substrate-free HfO2 film 6 cation layers thick, cut parallel to the (001) plane of the monoclinic P21/c crystal, NH substituted for O on both faces, 1 per face per 26 Å² cell by one-shot HSE06 on r2SCAN+rVV10 orbitals and geometries (remark: not checked against measurements) => γ_surf (mean of both faces, relative to the crystal and free NH3 and H2O at 0 K) 2.2 J m⁻², total energy referenced to the monoclinic (P21/c) bulk crystal and isolated NH3 and H2O at T = 0 K 611.2 meV per cation, ΔE_rxn of the bare slab with NH3, evolving H2O, per O exchanged for NH (negative if exothermic) 1.007 eV
AlMo3 (space group Pm-3n), (110) surface plane, outer planes as cut: Al2/Mo2/Mo2/Mo2 at depths of 0.0/0.9/1.8/2.6 Å by optB88-vdW//rev-vdW-DF2 (remark: not checked against measurements) => γ_surf (at mid-range chemical potentials) 2.4 J m⁻²